Simulation summary

CsDy(C2O4)(SO4)·H2O (space group P2_1/c)
functional: r²SCAN+rVV10
average electron effective mass: 21.00 m_0

orthorhombic silicon disulfide
functional: r²SCAN+rVV10
average electron effective mass: 0.91 m_0

OsICl6 (space group C2/m)
functional: r²SCAN+rVV10
average electron effective mass: 2.50 m_0

Cr3Al2CuSe8 (space group R3m)
functional: r2SCAN meta-GGA
average electron effective mass: 0.98 m_0